DFT results

crystal	symmetry	theory	principal component of the electric field gradient at the thallium site [×10²¹ V/m²]	EFG asymmetry parameter η at the Tl site	principal component of the electric field gradient at the indium site [×10²¹ V/m²]	EFG asymmetry parameter η at the In site	In quadrupolar coupling constant CQ (absolute value) [MHz]	highest NQR transition frequency for In [MHz]
tetragonal TlInCl4	I4_1/amd	r²SCAN+rVV10	-1.74	0.00	-2.99	0.00	55.8	9.30